Calculated properties

We ran ωB97M-V/SMD//B3LYP-D4 with no outer waters on [Ta(C5H8NO4)(OH)4(H2O)] in water (octahedral, singlet, ligand bound by 1 carboxyl O, protonated at amine N; ligand, in any protonation state: L-glutamate) and found that its Wiberg bond order of the Ta–O(carboxyl) bond is 0.60, its smallest Wiberg bond order among the Ta–OH bonds is 0.73, its largest Ta–hydroxide Wiberg bond order is 0.94 and its Ta–O(water) Wiberg bond order is 0.33.